Calculated properties

Calculations on Ru substituting for Cu at the Σ5 (210)[001] symmetric tilt grain boundary in fcc Cu (one Ru atom per 0.14 nm² of boundary, pulled along its normal at 0 K with the lateral lattice held, 30-site bicrystal 3.6 Å across at its narrowest with boundaries 12 Å apart, strain counted from the clean bicrystal's length, tension positive) with DFT (PBEsol) yield a normal stress (at 18% strain) of 21.3 GPa, a normal stress (at 21% strain) of 22.5 GPa, a normal stress (at 24% strain) of 23.1 GPa, a normal stress (at 27% strain) of 23.3 GPa, a normal stress (at 28.5% strain) of 23.3 GPa and a normal stress (at 29.25% strain) of 23.3 GPa.

With DFT (r2SCAN), we obtain for C(Si)-F(C) in 4H-carborundum (P6_3mc) (occupying the hexagonal Si and quasi-cubic (k) C sites, and after gaining an electron the hexagonal C and hexagonal Si sites, net magnetization 1 μB in charge state -2 and 0 μB in charge state -3, metastable in charge state -3) (remark: one charge is never the lowest (negative U); one charge would lose its carrier to a band; such energies were too low in their lab check) a vertical photoionization energy (electron release from charge -3) of 0.18 eV and a vertical emission energy if radiative (hole capture at charge -3) of 2.43 eV.

Calculations on thermal ALD of Co on Co(0001) with an Co(iPr-amd)2 half-cycle followed by a (CH3)3CNH2 half-cycle (doses: 10 Pa for 2 s then 100 Pa for 10 s, with 5 s purges, iPr-amd: N,N'-diisopropylacetamidinate) with a mean-field microkinetic model on optB88-vdW//rev-vdW-DF2 (worse than guessing on published processes) (remark: this model missed its lab check; the precursor already loosens a ligand as it lands; the model has no sink for the precursor's carbon, so any that stays limits growth; saturation is unsure, as dense layers rebuild the surface; no growth of Co, with solid C favoured; that may be false, as this functional puts deposition too far uphill) yield a net Co growth per cycle (100 °C) of 0.00 atoms/nm², a net Co growth per cycle (200 °C) of 0.00 atoms/nm², a net Co growth per cycle (300 °C) of 0.00 atoms/nm² and a net Co growth per cycle (400 °C) of 0.00 atoms/nm².

With r2SCAN-D4//ωB97X-D3(BJ) (ωB97X-V for some structures), we obtain for WH(O)Cl3 + SiH4 → WH2(O)Cl2 + SiH3Cl (gas-phase ligand exchange) (remark: not checked against measurements; part of the path wasn't followed, so the barrier may be higher) an activation enthalpy at 298 K (from separated reactants, singlet path) of 71.0 kJ/mol.

With r2SCAN+rVV10, we obtain for the reaction Si-C + H2S → Si-SH + H-C of one molecule with one Si-C bond in hybrid organosilica glass (SiCOH) with CH2 substituted for one in four bridging oxygens (simulation cell Si32C16O48H32) (for the bond with the lowest-energy transition state found) (remark: barely checked against measurements; the glass is a bond-switching model; probably about 0.2 eV too low, to judge by coupled cluster on molecules) an activation barrier (from the molecule's lowest state beside the bond) of 2.36 eV.

Calculations on a surface Pt atom (bonded to 9 Pt, and to C of the adsorbate; 0.2 Å above the adsorbate-free surface's top heavy atom) beside intact adsorbed pyridine on uncovered (111) face of platinum (adsorbate coverage of 0.94 per nm²) with RPBE ΔSCF on r2SCAN+rVV10 geometries (remark: its lab check passed, but had no case like this) yield a core-level Pt 4f7/2 binding energy (from the Fermi level, calibrated to one measured line) of 71.25 eV and a core-level Pt 4f7/2 binding-energy shift (relative to the substrate's own line) of 0.19 eV.

Calculations on OH⁻ attack on Si(SiH3)3–Cl (molecular model of silicon after a halogen etch) in water with rupture of the Si–Cl bond (plus 4 explicit H2O, etchant conc. 1 M, proceeding associatively) with PBE0-D3(BJ)/SMD//B3LYP-D4 (remark: this method missed its lab check; rough, as its top isn't a saddle) yield a Gibbs energy barrier at 25 °C (largest rise from the reactants or any minimum reached first) of 34.7 kJ/mol and a log10 of the Eyring rate per bond in s⁻¹ (25 °C, 1 mol/L of etchant) of 6.7.

With rev-vdW-DF2, we obtain for the dissociation of adsorbed N2O into adsorbed N2 and O on PF3-precovered Ru(0001) (2.9 PF3 per nm²) (slab cell with a surface area of 1.02 nm²) a N-O distance in the transition state (breaking bond) of 1.45 Å, a magnitude of the transition state's imaginary frequency (rigid slab) of 75 cm-1, a net Bader charge on the adsorbate in the transition state of -1.19 e and a zero-point correction to the forward barrier of -0.01 eV.

Calculations on N on O's site next to N on O's site in cubic Y2O3 (Ia-3) (charge +3, spin 1/2, about C1 symmetry, nucleus: Y with 5 O at 2.15 to 2.31 Å and 1 N at 2.62 Å, 3.35 Å from the atom with the most spin) with r2SCAN on HSE06 geometries yield a net spin on the atom (in its Voronoi cell) of 0.014 electrons.

Calculations on the breaking of the Ge-O bond in a cluster model of SiGe, GeH(SiH3)2-OH, on reaction with HF2⁻ in the aqueous phase (plus 3 explicit H2O, etchant conc. 1 M, proceeding associatively) with PBE0-D3(BJ)/SMD//B3LYP-D4 (remark: this method missed its lab check; the change with temperature is unreliable) yield a log10 of the Eyring rate per bond in s⁻¹ (80 °C, 1 mol/L of etchant) of 4.3.

Calculations on the gas-phase proton-transfer reaction Hf(NH2)Cl3 + NH3 → Hf(NH2)2Cl2 + HCl with ωB97M-V//ωB97X-D3(BJ) (remark: this method missed its lab check on activation energies; the saddle lies below the separated products) yield an activation enthalpy at 298 K (from separated reactants, singlet path) of 72.5 kJ/mol.

Calculations on B on Si's site next to interstitial H in HfSiO4 (I41/amd) (charge -1, spin 1/2, about C1 symmetry, nucleus: Hf with 8 O at 2.10 to 2.35 Å, 3.41 Å from the atom with the most spin) with hybrid DFT (HSE06) (remark: this charge is never the stable one) yield a net spin on the atom (in its Voronoi cell) of 0.019 electrons, a net s spin on the atom (in its PAW sphere) of 0.001 electrons, a net p spin on the atom (in its PAW sphere) of 0.001 electrons and a net d spin on the atom (in its PAW sphere) of 0.017 electrons.

With DFT (r2SCAN), we obtain for B on Ge's site next to a vacancy of Si in zinc-blende SiGe (F-43m) (an ordered alloy, charge -1, C3v symmetry, local vibrational mode: the 2nd highest of 3, in a phonon gap) (remark: the ground state's spin is unsure; another spin is lower in r2SCAN) a share of the mode's kinetic energy (on a nearby Ge, the 3rd highest in share of 3 such) of 0.06 and an angle of the motion from a ⟨111⟩ direction (for the defect's B) of 1 degrees.

Calculations on surface decomposition of AlClI3* to AlClI2* + I* on the Al termination of NiAl(100) with harmonic transition-state theory on rev-vdW-DF2 (remark: this method missed its lab check on barriers; an adsorbate has partly split) yield a log10 of the forward rate constant in s⁻¹ (200 °C) of 11.8, a log10 of the forward rate constant in s⁻¹ (300 °C) of 11.8 and a log10 of the forward rate constant in s⁻¹ (400 °C) of 11.9.

With HSE06 on r2SCAN geometries, we obtain for an O atom (bonded to 4 In; 3.42 Å from the defect) at interstitial H (charge -1; as H on metal; nearest metals In at 1.8 Å, In at 3.1 Å, In at 3.4 Å, In at 3.5 Å and In at 3.5 Å) in a-InGaZnO (In:Ga:Zn = 4:1:1) (remark: such values missed their lab check; a learned potential made the glass; usually not the lowest form at this charge) a quadrupole coupling C_Q of ¹⁷O of 3.81 MHz.

With DFT (r2SCAN), we obtain for cubic ZnS (F-43m) with Al/(Al+Zn) = 6.25% (1.6×10²¹ cm⁻³) (neutral dopants on a regular lattice, r2SCAN cell of the dopant-free crystal, SOC off) (remark: the same calculation in HSE06 missed its lab check) a rise of the absorption edge (undoped host with as many electrons in rigid bands) of 1.323 eV, an optical effective mass (undoped host with as many electrons in rigid bands) of 0.505 m_e and a unscreened plasma energy (undoped host with as many electrons in rigid bands) of 2.09 eV.

Calculations on Ag(111)-supported Sn5 cluster (lowest-lying isomer found, unreacted with the support) with RPBE (remark: the same calculation in r2SCAN+rVV10 missed its lab check) yield a binding energy per atom against isolated adatoms (positive if bound) of 0.61 eV, an energy to detach one atom as an isolated adatom of 0.71 eV, a binding energy per atom against free atoms (positive if bound) of 2.85 eV and an energy to split into adsorbed clusters of 3 and 2 atoms of 0.73 eV.

With LAK on r2SCAN geometries, we obtain for a Zn atom (bonded to 4 O; 3.25 Å from the defect) at an O vacancy (charge 0; the missing O was bonded to 2 In and 2 Zn; nearest metals Zn at 1.7 Å, In at 2.1 Å, In at 2.1 Å, Zn at 2.7 Å and Zn at 3.3 Å) in amorphous In-Zn-O with In:Zn = 1:2 (remark: such values missed their lab check; a learned potential made the glass; it may ionize in a larger cell) a quadrupole coupling C_Q of ⁶⁷Zn of 25.0 MHz.

Calculations on Hf(Ga)-O(i) in monoclinic gallium sesquioxide (charge 0, spin 1/2, on the Ga site with 6 O at a mean 2.00 Å, about C1 symmetry, nucleus: Ga with 6 O at 1.86 to 2.19 Å, 3.34 Å from the atom with the most spin) with r2SCAN on HSE06 geometries (remark: this charge is never the stable one; the isotropic part lacks core polarization; in a test radical the isotropic part was over 25% off the all-electron value) yield an isotropic ⁶⁹Ga hyperfine coupling a of -34.1 MHz and an axial ⁶⁹Ga hyperfine coupling b (A∥ = a + 2b) of 0.85 MHz.

With DFT (r2SCAN), we obtain for the bound vacancy–argon pair in cubic aluminium (Fm-3m) (Ar atmosphere, P = 1 bar, vacancy fraction at its equilibrium value, no compounds assumed to form) (remark: not checked against measurements) a log10 of the solubility in Ar atoms per host atom (100 °C) of -79.9, a log10 of the solubility in Ar atoms per host atom (400 °C) of -47.1 and a log10 of the solubility in Ar atoms per host atom (800 °C) of -31.9.

With HSE06 on r2SCAN geometries, we obtain for an O atom (bonded to 1 In, 1 Ga and 1 Zn; 3.95 Å from the defect) at interstitial H (charge -1; as a hydroxyl; nearest metals Zn at 2.5 Å, Ga at 2.7 Å, Zn at 2.7 Å, In at 2.9 Å and In at 2.9 Å) in amorphous In-Ga-Zn oxide (In:Ga:Zn = 2:1:3) (remark: such values missed their lab check; a learned potential made the glass; it may ionize in a larger cell; metals trap two of the electrons, and in HSE06 such forms are almost never as stable as charge +1; includes a lasting rearrangement of the glass) a quadrupole coupling C_Q of ¹⁷O of 4.34 MHz.

Calculations on Os on Ti's site in rutile TiO2 (P42/mnm) (net spin 2 μB at charge 0 and 1 μB at charge -1) with HISS (remark: depends on the cell's size; this method missed its lab check) yield a transition level above valence band (0/-1) of 3.37 eV and a transition level below conduction band (0/-1) of 0.78 eV.

Calculations on an O atom (bonded to 2 In and 2 Zn; 2.84 Å from the defect) at interstitial H (charge +1; as a hydroxyl; nearest metals Zn at 2.3 Å, In at 2.4 Å, Ga at 2.6 Å, In at 2.6 Å and Ga at 2.8 Å) in a-InGaZnO (In:Ga:Zn = 1:2:1) with LAK on r2SCAN geometries (remark: such values missed their lab check; a learned potential made the glass) yield a quadrupole coupling C_Q of ¹⁷O of -2.00 MHz.

Calculations on the band of the N-H stretch of weakly hydrogen-bonded NH bonded to two Si (one mode per cell) at the reacting site after the step N-H* + HfCl4 → N-HfCl3* + HCl on β-Si3N4(0001) with 6.0 NH2 and 6.0 NH per nm² (1.5 nm² cell) with DFT (PBEsol) (remark: not checked against measurements; the product may have lower forms; rough, from few k-points) yield an infrared intensity (per cell, summed over both in-plane directions) of 86 km/mol.

With DFT (r2SCAN), we obtain for a Ga atom (bonded to 4 O; 3.67 Å from the defect) at interstitial H (charge +1; as a hydroxyl; nearest metals Zn at 2.4 Å, Ga at 2.5 Å, Ga at 2.8 Å, Ga at 2.8 Å and Ga at 2.9 Å) in amorphous Ga-Zn-O with Ga:Zn = 2:1 (remark: not checked against measurements; a learned potential made the glass; includes a lasting rearrangement of the glass; without the cell's charged background, about 0.2 eV higher per unit of positive charge; with the core hole its sign may differ) an initial-state Ga 1s binding-energy shift (relative to its element's mean in the defect-free film) of 0.12 eV and an initial-state Ga 1s binding-energy shift (relative to the same atom without the defect) of 0.24 eV.

Calculations on the reaction HF(g) → HF(surface, split or whole) on rearranged form of fluorinated monoclinic ZrO2(-111), with F, after adsorbing 6.0 HF per nm² (1.33 nm² cell) with RPBE//r2SCAN+rVV10 (remark: not checked against measurements; a rebuilt layer, which a real surface needn't reach) yield a mean reaction energy (from 4.5 per nm² up to this coverage) of -0.58 eV.

With DFT (PBEsol), we obtain for the band of the bend of OH bonded to Hf and Si (one mode per cell) at the reacting site before the step O-HfCl3* + glycol → O-HfCl2(OCH2CH2OH)* + HCl (earlier: HfCl4 binds at O-H and loses Cl as HCl) on Q³ α-cristobalite SiO2(101) surface (4.9 SiOH nm⁻²) (1.6 nm² per periodic cell) (remark: not checked against measurements; rough, from few k-points) an infrared intensity (per cell, summed over both in-plane directions) of 120 km/mol.

With DFT (r2SCAN), we obtain for an O atom (bonded to 4 In; 2.04 Å from the defect) at an O vacancy (charge +2; the missing O was bonded to 3 In; nearest metals In at 1.9 Å, In at 2.2 Å, In at 2.5 Å, In at 3.0 Å and In at 3.2 Å) in amorphous In-Zn oxide (In:Zn = 2:1) (remark: such values missed their lab check; a learned potential made the glass) a quadrupole coupling C_Q of ¹⁷O of 3.02 MHz and a field-gradient asymmetry η of 0.22.

Calculations on Si(Hf)-Si(Hf) in o-hafnium(IV) oxide (Pca2_1) (charge +1, spin 1/2, about C1 symmetry, nucleus: Hf with 7 O at 2.03 to 2.29 Å, 3.71 Å from the atom with the most spin) with DD-PBE0 on HSE06 geometries (remark: a lower, rearranged state exists; the electron may be partly the host's own; the isotropic part lacks core polarization) yield an isotropic ¹⁷⁷Hf hyperfine coupling a of -4.29 MHz and an axial ¹⁷⁷Hf hyperfine coupling b (A∥ = a + 2b) of -0.11 MHz.

With DFT (PBEsol), we obtain for Co on the Al site at the coincidence interface between NiAl(110) and Ta-terminated TaN(0001) in the WC structure (interfacial solute density of one atom per 1.51 nm², 13:20 surface cells in coincidence at 16.1°, TaN side strained by 1.5% and -0.6%) (remark: not checked against measurements; an idealized interface, with no sites tried inside the TaN) a segregation energy from a substitutional site in bulk NiAl (negative if bound) (most stable site) of -1.03 eV.

With ωB97M-V/SMD//B3LYP-D4, we obtain for the aqueous cleavage of the Si-C bond of Si(OH)-CH2 at a corner of the cage Si4(CH2)6, whose other corners bear H (a cluster model of SiC) by acid hydrolysis with H3O⁺ (microsolvated by 3 additional H2O, c(etchant) = 1 mol/L, dissociative path) (remark: this method missed its lab check; probably too high, as the hydronium must stay beside the bond) a Gibbs energy barrier at 25 °C (largest rise from the reactants or any minimum reached first) of 157.9 kJ/mol, a log10 of the Eyring rate per bond in s⁻¹ (25 °C, 1 mol/L of etchant) of -14.9 and a log10 of the second-order Eyring rate constant per bond in L mol⁻¹ s⁻¹ (25 °C, dilute limit) of -14.9.

With spin-polarized r2SCAN+rVV10 on geometries relaxed without spin, we obtain for a PbTiO3(001) thin-film capacitor (polar tetragonal P4mm phase) with O-terminated IrO2(110) electrodes at zero bias (short circuit) (11 cation planes thick, ending in TiO2, rutile IrO2 strained to fit the film, abrupt single-domain model) (remark: the same calculation in r2SCAN+rVV10 missed its lab check; an electrode reconstructed; a band edge is near the Fermi level in r2SCAN+rVV10, so carriers may spill into the film; includes any change in the interface's bonding) a change in the electron barrier on polarization switching (pointing away from the electrode minus toward it) of 0.49 eV.